First-principles data

centrosymmetric orthorhombic (Pbcn) HfO₂ with Si dopants on 6.25% of the metal sites (clamped to the polar phase's (001) plane at +3% biaxial strain, in its own lowest orientation, one quasi-random Hf30Si2O64 cell) was studied in r²SCAN+rVV10 (remark: not checked against measurements), where its shortest edge of the pseudocubic cell equals 4.929 Å, its middle edge of the pseudocubic cell equals 5.137 Å and its longest edge of the pseudocubic cell equals 5.428 Å. Within scalar-relativistic r²SCAN, the Ti–In pair (neutral atoms, isolated) (lowest electronic state found, spin-unrestricted) is found to have a net number of unpaired spins (0.7 Å apart) of 3, a net number of unpaired spins (0.8 Å apart) of 3, a net number of unpaired spins (0.9 Å apart) of 3, a net number of unpaired spins (1 Å apart) of 3, a net number of unpaired spins (1.1 Å apart) of 5 and a net number of unpaired spins (1.2 Å apart) of 5. Within ωB97M(2) with measured sublimation enthalpies and rev-vdW-DF2's formation energy of the solid, the reaction Ti(N(CH3)2)2Cl2(g) + 13 AlH(CH3)2(g) → Al3Ti(s) + 2 Al(N(CH3)2)(CH3)2(g) + 6 Al(CH3)3(g) + 2 Al(CH3)2Cl(g) + 13/2 H2(g) (remark: the same calculation in ωB97M-V missed its lab check) is found to have a reaction enthalpy at 298 K of -7.00 eV. Within r²SCAN ΔSCF on r²SCAN+rVV10 geometries, a surface O atom (bonded to Zn and Ga, and to Si of the adsorbate; 0.4 Å below the adsorbate-free surface's top heavy atom) beside reacted SiHCl3 (split into Cl2HSi (on O) and Cl (on Ga)) on amorphous InGaZnO₄ bearing 6.9 OH groups per square nanometer (coverage 0.86 per nm²) (remark: its lab check passed, but had no case like this; one small patch, and a learned potential made the glass; the surface is metastable, as it has a lower form; other products may be lower) is found to have a core-level O 1s binding energy (from the vacuum level of the adsorbate-free surface, calibrated to one measured line) of 536.65 eV, a core-level O 1s binding-energy shift (relative to the substrate's own line) of 2.10 eV, an initial-state part of the O 1s shift (relative to the substrate's own line) of 1.17 eV and a final-state (screening) part of the O 1s shift (relative to the substrate's own line) of 0.93 eV.